Computed values

YTiNbO6 (yttrium titanium niobium oxide) [P2_1/c] by r2SCAN meta-GGA -> band gap pressure coefficient -1.3 meV/GPa, calculated volume deformation potential of the band gap a_V 0.22 eV, calculated rate of change of the minimum vertical gap with the natural logarithm of volume 0.25 eV, B 160 GPa
BaCuSn4 intermetallic [Cmcm] by r2SCAN meta-GGA -> CIE L* 86, CIELAB red-green coordinate a* 1, b* value 2, CIELAB chroma 2
Ca3Ni2Zn2Sb4 (calcium nickel zinc antimonide) [P-3m1] by r2SCAN meta-GGA -> Sb 5p orbital occupancy per atom 4.6, occupied Sb 5p band centre relative to E_F -2.63 eV
Ba2CuGe2O7 [P-421m] by r2SCAN meta-GGA -> m_e* (DOS) 21 m0, N_c at 300 K 2.5e+21 per cm³, separation between the lowest conduction band and the next one of the same spin 1.64 eV, hole eff. mass 11 m0, density of states effective mass of holes 18 m0, hole effective density of states (Nv) at 300 K 1.8e+21 per cm³